Calculated properties

crystal & symmetry & method & formation energy from the elements [eV per atom] \\
\hline
orthorhombic Zr$_{3}$GaC & Cmcm & r²SCAN & -0.8 \\
monoclinic Sr$_{7}$Cu$_{8}$SnO$_{16}$ & C2 & r²SCAN+U & -1.9 \\